DFT results

Formula  Space group  Functional  Remark  Alloy formation enthalpy from the C2/c parent compounds ZrMo2O8 and ZrW2O8 [meV/atom]
MoO8WZr  Cc  HSE06 hybrid DFT  doubtful: it includes the strain energy of another functional's geometry  0.233